Calculated properties

Crystal	Space group	System	Theory	Remark	Result	observed
B6P (02-21) surface	R-3m	-	r2SCAN+rVV10	may be polar	γ_surf 3.25 J/m2	-
Ni2RhB	Cmcm	-	DFT (r2SCAN)	-	mass density 9.54 g/cm³; decomposition energy ΔEd (compound minus competing phases) 16 meV/atom; energy of cohesion 5.46 eV per atom; total DOS at the Fermi energy 0.84 per eV per atom	-
cesium calcium hydride (Cs2CaH4)	I4/mmm	-	DFT (r2SCAN)	-	rigidity modulus 11 GPa; modulus of elasticity 26 GPa	-
thorium tungsten silicide (ThWSi2)	Pnma	(0 0 1) surface plane	r2SCAN+rVV10	-	γ_surf 2.02 J/m2	-
SnIBr (1 0 1) surface	Pnma	-	r2SCAN+rVV10	-	γ_surf 0.17 J/m2	-
silver rhenium oxide (AgReO4)	I4_1/a	-	hybrid DFT (HSE06)	-	ΔEf -1.25 eV per atom	formation enthalpy = -176 kcal/mol (298 K)
magnesium zinc telluride (MgZn2Te3)	Cc	-	vdW-DF3-opt2	-	volume 30.3 Å³/atom	-
YCo(CN)6	P63/mmc	interstitial Cu	DFT (r2SCAN)	-	binding energy Eb of one inserted Cu atom -1.79 eV; volume change on inserting one Cu atom 14.9 Å^3; change in total magnetic moment of the cell on adding one Cu atom 1 μ_B	-